DFT results

| compound | system | functional | remark | result |
|---|---|---|---|---|
| perovskite-type SrZrO3 with 2 Nd and 1 vacancy, both on the Sr sublattice, per 8 formula units | unstressed, most stable arrangement identified, Pm space group | PBEsol | not checked against measurements | lowest zone-center optical phonon (39-atom cell, no LO-TO splitting) 62 cm-1; highest zone-center optical phonon (39-atom cell, no LO-TO splitting) 781 cm-1 |
| perovskite CaTiO3 with 2 Na for Ca and 2 Nb for Ti in 8 formula units | one quasi-random cell, stress-free, space group P1 | PBEsol | not checked against measurements | lowest zone-center optical phonon (40-atom cell, no LO-TO splitting) 74 cm-1; highest zone-center optical phonon (40-atom cell, no LO-TO splitting) 843 cm-1 |
| Ga/P co-substituted rutile TiO2 (1 Ga and 1 P per 16 f.u., each replacing one Ti) | lowest-energy configuration found, zero stress, space group P1 | PBEsol | not checked against measurements; the rutile cell can't hold a distortion that may lower it | lowest zone-center optical phonon (48-atom cell, no LO-TO splitting) 66 cm-1; highest zone-center optical phonon (48-atom cell, no LO-TO splitting) 1005 cm-1 |